Simulation summary

crystal, system, theory, remark, result
amorphous In-Ga-O with In:Ga = 1:2, "O atom (bonded to 1 In and 2 Ga; 3.06 Å from the defect) at interstitial H (charge -1; as a hydroxyl; nearest metals Ga at 2.3 Å, Ga at 2.5 Å, In at 2.7 Å, Ga at 2.9 Å and In at 3.1 Å)", LAK on r2SCAN geometries, "such values missed their lab check; a learned potential made the glass; metals trap two of the electrons, and in HSE06 such forms are almost never as stable as charge +1", ¹⁷O QCC (C_Q) 4.66 MHz
"amorphous mixed oxide of indium, gallium and zinc in the atomic proportions 4:2:3", "O atom (bonded to 2 In, 1 Ga and 1 Zn; 2.53 Å from the defect) at interstitial H (charge -1; as H on metal; nearest metals Zn at 1.7 Å, In at 2.0 Å, Ga at 2.5 Å, Zn at 3.0 Å and In at 3.1 Å)", LAK on r2SCAN geometries, such values missed their lab check; a learned potential made the glass; usually not the lowest form at this charge; includes a lasting rearrangement of the glass, ¹⁷O QCC (C_Q) 2.95 MHz
reduced-density amorphous InGaZnO₄ (ρ = 5.53 g cm⁻³), "O atom (bonded to 3 In and 1 Ga; 3.90 Å from the defect) at an O vacancy (charge +2; the missing O was bonded to 3 In and 1 Ga; nearest metals Ga at 2.1 Å, In at 2.3 Å, In at 2.6 Å, In at 2.6 Å and Ga at 3.3 Å)", LAK on r2SCAN geometries, "such values missed their lab check; a learned potential made the glass; includes a lasting rearrangement of the glass; the sign means little, as η is near 1", ¹⁷O QCC (C_Q) -2.00 MHz
amorphous In-Ga-O with In:Ga = 3:1, "O atom (bonded to 3 In and 1 Ga; 2.87 Å from the defect) at interstitial H (charge -1; as a hydroxyl; nearest metals In at 2.7 Å, In at 2.7 Å, In at 2.7 Å, Ga at 2.8 Å and In at 3.2 Å)", DFT-r2SCAN, "such values missed their lab check; a learned potential made the glass; metals trap two of the electrons, and in HSE06 such forms are almost never as stable as charge +1; includes a lasting rearrangement of the glass", ¹⁷O QCC (C_Q) 3.39 MHz; η_Q 0.56
"amorphous mixed oxide of indium, gallium and zinc in the atomic proportions 3:1:2", "O atom (bonded to 2 In, 1 Ga and 1 Zn; 2.93 Å from the defect) at an O vacancy (charge 0; the missing O was bonded to 1 In, 1 Ga and 2 Zn; nearest metals In at 1.4 Å, Zn at 1.8 Å, Zn at 2.6 Å, Ga at 3.0 Å and Ga at 3.6 Å)", DFT-r2SCAN, such values missed their lab check; a learned potential made the glass, ¹⁷O QCC (C_Q) 3.28 MHz; η_Q 0.37
"amorphous mixed oxide of indium, gallium and zinc in the atomic proportions 5:1:3", "O atom (bonded to 2 In and 2 Zn; 3.29 Å from the defect) at an O vacancy holding two H (charge +2; as one H on metal and a hydroxyl; the missing O was bonded to 2 In and 1 Zn; nearest metals In at 2.0 Å, In at 2.1 Å, Zn at 2.3 Å, In at 3.2 Å and Zn at 3.3 Å)", LAK on r2SCAN geometries, such values missed their lab check; a learned potential made the glass, ¹⁷O QCC (C_Q) 2.19 MHz
"amorphous mixed oxide of indium, gallium and zinc in the atomic proportions 1:1:2", "O atom (bonded to 1 In, 1 Ga and 1 Zn; 3.66 Å from the defect) at interstitial H (charge +1; as a hydroxyl; nearest metals Ga at 2.4 Å, Zn at 2.5 Å, Ga at 3.2 Å, In at 3.3 Å and In at 3.6 Å)", LAK on r2SCAN geometries, such values missed their lab check; a learned potential made the glass, ¹⁷O QCC (C_Q) 3.86 MHz
amorphous In-Ga-Zn oxide (In:Ga:Zn = 1:3:2), "O atom (bonded to 2 Ga and 1 Zn; 2.52 Å from the defect) at interstitial H (charge -1; as H on metal; nearest metals Ga at 1.6 Å, Zn at 1.8 Å, Ga at 3.0 Å, Ga at 3.3 Å and Zn at 3.4 Å)", HSE06 on r2SCAN geometries, such values missed their lab check; a learned potential made the glass; usually not the lowest form at this charge, ¹⁷O QCC (C_Q) 5.08 MHz
"amorphous mixed oxide of indium, gallium and zinc in the atomic proportions 1:3:6", "O atom (bonded to 1 Ga and 3 Zn; 3.18 Å from the defect) at an O vacancy (charge 0; the missing O was bonded to 1 Ga and 2 Zn; nearest metals Zn at 1.6 Å, Ga at 1.6 Å, Zn at 2.2 Å, Zn at 2.6 Å and Ga at 3.3 Å)", DFT-r2SCAN, such values missed their lab check; a learned potential made the glass, ¹⁷O QCC (C_Q) -2.04 MHz; η_Q 0.29
"amorphous mixed oxide of indium, gallium and zinc in the atomic proportions 2:1:1", "O atom (bonded to 1 In and 3 Zn; 3.14 Å from the defect) at interstitial H (charge +1; as a hydroxyl; nearest metals In at 2.6 Å, In at 2.8 Å, Ga at 2.8 Å, In at 2.9 Å and Ga at 3.1 Å)", HSE06 on r2SCAN geometries, such values missed their lab check; a learned potential made the glass, ¹⁷O QCC (C_Q) -3.51 MHz
amorphous In2O3, "O atom (bonded to 4 In; 2.90 Å from the defect) at an O vacancy holding one H (charge +1; as H on metal; the missing O was bonded to 3 In; nearest metals In at 2.2 Å, In at 2.2 Å, In at 2.3 Å, In at 3.8 Å and In at 3.8 Å)", HSE06 on r2SCAN geometries, such values missed their lab check; a learned potential made the glass, ¹⁷O QCC (C_Q) -2.19 MHz
"amorphous mixed oxide of indium, gallium and zinc in the atomic proportions 5:1:6", "O atom (bonded to 1 In and 3 Zn; 3.00 Å from the defect) at an O vacancy holding one H (charge +1; as H on metal; the missing O was bonded to 1 In and 3 Zn; nearest metals Zn at 1.8 Å, In at 2.1 Å, Zn at 2.4 Å, Zn at 2.4 Å and In at 3.6 Å)", LAK on r2SCAN geometries, such values missed their lab check; a learned potential made the glass, ¹⁷O QCC (C_Q) 2.51 MHz